First-principles data

cation-codoped polar orthorhombic HfO2 containing Al (6.25% of cation sites) and Ta (6.25% of cation sites), (001) film at -2% biaxial strain, one quasi-random Hf28Al2Ta2O64 cell by r2SCAN+rVV10 (remark: not checked against measurements) -> mean static permittivity (at fixed strain) 20.0, static permittivity normal to the film (at fixed strain) 21.3, mean optical permittivity 4.74, static permittivity along the long axis a (at fixed strain) 17.7, static permittivity along b (at fixed strain) 20.9, static permittivity along the polar axis c (at fixed strain) 21.3
monoclinic (P21/c) HfO2 with In on 12.5% of the cation sites and compensating vacancies on 3.12% of the O sites, stress-free, one quasi-random Hf28In4O62 cell by HSE -> mean static permittivity (at fixed strain) 16.4, lowest principal static permittivity (at fixed strain) 14.2, middle principal static permittivity (at fixed strain) 16.7, highest principal static permittivity (at fixed strain) 18.3
Ruddlesden-Popper Sr3Ti2O7 with 2 Al for Ti and 1 O vacancy in 2 formula units, lowest arrangement found, stress-free, space group Cmmm, the ideal Ruddlesden-Popper cell's axes a ≤ b, single domain at 0 K and fixed strain by r2SCAN+rVV10 with PBEsol's Born charges and ε∞ (remark: this method missed its lab check) -> mean static permittivity 22.0, static permittivity along a 23.8, static permittivity along b 23.8, static permittivity along c 18.2
monoclinic (P21/c) HfO2 with La on 3.12% of the cation sites, Sc on 3.12% of the cation sites and compensating vacancies on 1.56% of the O sites, stress-free, one quasi-random Hf30LaScO63 cell by HSE -> mean static permittivity (at fixed strain) 17.5, lowest principal static permittivity (at fixed strain) 15.0, middle principal static permittivity (at fixed strain) 18.1, highest principal static permittivity (at fixed strain) 19.2
tetragonal (P42/nmc) HfO2 with Zr on 75% of the cation sites, with the dopants filling adjacent cation planes in turn, normal to the polar phase's b axis, stress-free, Zr24Hf8O64 cell by DFT-LDA (remark: the same calculation in r2SCAN+rVV10 missed its lab check) -> mean static permittivity (at fixed strain) 43.1, lowest principal static permittivity (at fixed strain) 19.8, middle principal static permittivity (at fixed strain) 53.9, highest principal static permittivity (at fixed strain) 55.8
tetragonal (P42/nmc) Hf0.5Zr0.5O2 with Ga on 9.38% of the cation sites and V on 9.38% of the cation sites, stress-free, one quasi-random Hf13Zr13Ga3V3O64 cell by HSE (remark: the same calculation in r2SCAN+rVV10 missed its lab check; the tetragonal cell is distorted, and is tetragonal only on average) -> mean static permittivity (at fixed strain) 27.1, lowest principal static permittivity (at fixed strain) 17.8, middle principal static permittivity (at fixed strain) 27.4, highest principal static permittivity (at fixed strain) 36.2
tetragonal (P42/nmc) HfO2 with Nd on 12.5% of the cation sites and compensating vacancies on 3.12% of the O sites, stress-free, one quasi-random Hf28Nd4O62 cell by DFT-LDA (remark: the same calculation in r2SCAN+rVV10 missed its lab check; the cell is held, and may deform if free; linear only in small fields) -> mean static permittivity (at fixed strain) 35.6, lowest principal static permittivity (at fixed strain) 25.2, middle principal static permittivity (at fixed strain) 32.5, highest principal static permittivity (at fixed strain) 49.2
polar orthorhombic (Pca21) Hf0.5Zr0.5O2 with Sc on 6.25% of the cation sites and compensating vacancies on 1.56% of the O sites, (111) film at +3% biaxial strain, one quasi-random Hf15Zr15Sc2O63 cell by r2SCAN+rVV10 (remark: not checked against measurements) -> mean static permittivity (at fixed strain) 29.3, static permittivity normal to the film (at fixed strain) 27.9, mean optical permittivity 4.82, static permittivity along the long axis a (at fixed strain) 21.4, static permittivity along b (at fixed strain) 30.1, static permittivity along the polar axis c (at fixed strain) 36.3
orthorhombic Pca2_1 HfO2 with Y and Ti on 6.25% and 3.12% of the cation sites and compensating V_O on 1.56% of the O sites, stress-free, one quasi-random Hf29Y2TiO63 cell by r2SCAN+rVV10 -> mean static permittivity (at fixed strain) 22.0, static permittivity along the long axis a (at fixed strain) 19.1, static permittivity along b (at fixed strain) 23.0, static permittivity along the polar axis c (at fixed strain) 24.0
t-Hf0.5Zr0.5O2 (space group P42/nmc) co-doped with 3.12% La and 3.12% Gd on cation sites plus 1.56% compensating V_O per O site, stress-free, one quasi-random Hf15Zr15LaGdO63 cell by r2SCAN+rVV10 (remark: this method missed its lab check; the tetragonal cell is distorted, and is tetragonal only on average; the cell is held, and may deform if free; linear only in small fields) -> mean static permittivity (at fixed strain) 37.7, lowest principal static permittivity (at fixed strain) 21.5, middle principal static permittivity (at fixed strain) 40.5, highest principal static permittivity (at fixed strain) 51.2
anatase TiO2 with 1 La for Ti and 1 P for Ti in 8 formula units, lowest arrangement found, stress-free, space group P1, the ideal anatase cell's axes a ≤ b, single domain at 0 K and fixed strain by r2SCAN+rVV10 with PBEsol's Born charges and ε∞ (remark: this method missed its lab check; the anatase cell is probably only metastable; the anatase cell is partly reconstructed) -> mean static permittivity 28.0, static permittivity along a 37.7, static permittivity along b 28.4, static permittivity along c 18.0
rutile-type TiO2, (100) film strained 25% of the way to the lattice of IrO2, space group P42/mnm, the ideal rutile cell's axes, single domain at 0 K and fixed strain by DFT-LDA (remark: the same calculation in r2SCAN+rVV10 missed its lab check; functionals disagree on whether it's polar; undoped rutile TiO2 comes out much too soft) -> mean static permittivity 670, static permittivity normal to the film 290, static permittivity along a 290, static permittivity along b 292, static permittivity along c 1420
perovskite-phase LaAlO3, (001) film at +2% biaxial strain, space group Imma, pseudocubic axes a ≤ b, single domain at 0 K and fixed strain by DFT-LDA (remark: not checked against measurements) -> mean static permittivity 28.1, static permittivity normal to the film 23.5, static permittivity along a 30.4, static permittivity along b 30.4, static permittivity along c 23.5
polar Pca2₁ phase of ZrO2 with 12.5 cat.% Y and compensating vacancies on 3.12% of O sites, stress-free, one quasi-random Zr28Y4O62 cell by DFT-LDA (remark: a more distorted form of the stress-free polar phase is lower) -> mean static permittivity (at fixed strain) 28.2, mean optical permittivity 5.27, static permittivity along the long axis a (at fixed strain) 20.6, static permittivity along b (at fixed strain) 25.6, static permittivity along the polar axis c (at fixed strain) 38.3
perovskite SrTiO3 with 4 Ca for Sr in 8 formula units, one quasi-random cell, (001) film clamped to the lattice of SrRuO3, space group Pm, pseudocubic axes a ≤ b, single domain at 0 K and fixed strain by r2SCAN+rVV10 with PBEsol's Born charges and ε∞ (remark: this method missed its lab check; the perovskite cell's tilts and polarity may come from its cation order; for one orientation of the dopants; the cell is polar, so this may be a frozen ferroelectric's response; omits the quantum motion that keeps real SrTiO3 non-polar) -> mean static permittivity 102, static permittivity normal to the film 92.8, static permittivity along a 39.1, static permittivity along b 175, static permittivity along c 92.8
monoclinic (P21/c) ZrO2 with Ta on 6.25% of cation sites and N on 3.12% of anion sites, stress-free, one quasi-random Zr30Ta2O62N2 cell by r2SCAN+rVV10 -> mean static permittivity (at fixed strain) 20.4, lowest principal static permittivity (at fixed strain) 16.3, middle principal static permittivity (at fixed strain) 21.9, highest principal static permittivity (at fixed strain) 22.9
ZrO2 in the monoclinic P21/c phase with cation-site fractions of 3.12% Y and 3.12% Ga and a compensating O-site vacancy fraction of 1.56%, stress-free, one quasi-random Zr30YGaO63 cell by HSE -> mean static permittivity (at fixed strain) 19.2, lowest principal static permittivity (at fixed strain) 16.8, middle principal static permittivity (at fixed strain) 19.6, highest principal static permittivity (at fixed strain) 21.0
tetragonal (P42/nmc) HfO2 with Y on 6.25% of the cation sites and compensating vacancies on 1.56% of the O sites, clamped to the polar phase's (001) plane at +2% biaxial strain, in its own lowest orientation, one quasi-random Hf30Y2O63 cell by r2SCAN+rVV10 (remark: this method missed its lab check; the tetragonal cell is distorted, and is tetragonal only on average) -> mean static permittivity (at fixed strain) 26.6, static permittivity normal to the film (at fixed strain, with its fourfold axis in the film's plane) 26.8, lowest principal static permittivity (at fixed strain) 17.0, middle principal static permittivity (at fixed strain) 26.5, highest principal static permittivity (at fixed strain) 36.3
perovskite cell of 8 SrTiO3 units with 3 of its titanium atoms replaced by hafnium, one quasi-random cell, stress-free, space group P1, pseudocubic axes a ≤ b ≤ c, single domain at 0 K and fixed strain by GGA-PBEsol (remark: the same calculation in r2SCAN+rVV10 missed its lab check; the cell is polar, so this may be a frozen ferroelectric's response; omits the quantum motion that keeps real SrTiO3 non-polar) -> mean static permittivity 66.0, static permittivity along a 67.9, static permittivity along b 69.9, static permittivity along c 60.2
tetragonal (P42/nmc) phase of Hf0.5Zr0.5O2 doped with Sr on 3.12% of cation sites, with 1.56% of the O sites vacant for charge compensation, clamped to the polar phase's (001) plane at -3% biaxial strain, in its own lowest orientation, one quasi-random Zr16Hf15SrO63 cell by r2SCAN+rVV10 (remark: this method missed its lab check) -> mean static permittivity (at fixed strain) 46.4, static permittivity normal to the film (at fixed strain, with its fourfold axis along the film's normal) 20.3, lowest principal static permittivity (at fixed strain) 20.0, middle principal static permittivity (at fixed strain) 50.0, highest principal static permittivity (at fixed strain) 69.3
tetragonal (P42/nmc) phase of HfO2 doped with Sm on 6.25% of cation sites, with 1.56% of the O sites vacant for charge compensation, stress-free, one quasi-random Hf30Sm2O63 cell by GGA-PBEsol (remark: the same calculation in r2SCAN+rVV10 missed its lab check; the tetragonal cell is distorted, and is tetragonal only on average) -> mean static permittivity (at fixed strain) 35.9, lowest principal static permittivity (at fixed strain) 22.7, middle principal static permittivity (at fixed strain) 38.1, highest principal static permittivity (at fixed strain) 46.8
Ni-doped monoclinic ZrO2 (P21/c) with Ni on 6.25% of cation sites and charge-compensating vacancies on 3.12% of O sites, stress-free, one quasi-random Zr30Ni2O62 cell by HSE -> mean static permittivity (at fixed strain) 18.6, lowest principal static permittivity (at fixed strain) 15.9, middle principal static permittivity (at fixed strain) 19.3, highest principal static permittivity (at fixed strain) 20.5
Pca2_1 Hf0.5Zr0.5O2:Y with 6.25% Y on the cation sublattice and 1.56% compensating plus 3.12% uncompensated V_O on the O sublattice, stress-free, one quasi-random Hf15Zr15Y2O61 cell by r2SCAN+rVV10 (remark: not checked against measurements) -> mean static permittivity (at fixed strain) 23.5, mean optical permittivity 5.24, static permittivity along the long axis a (at fixed strain) 20.1, static permittivity along b (at fixed strain) 24.5, static permittivity along the polar axis c (at fixed strain) 26.0
(Lu, H) co-doped rutile TiO2 (1 Ti-site Lu and 1 interstitial H in 8 f.u.), lowest arrangement found, stress-free, space group P1, the ideal rutile cell's axes a ≤ b, single domain at 0 K and fixed strain by GGA-PBEsol (remark: the same calculation in r2SCAN+rVV10 missed its lab check; undoped rutile TiO2 comes out much too soft) -> mean static permittivity 79.5, static permittivity along a 72.4, static permittivity along b 77.8, static permittivity along c 88.3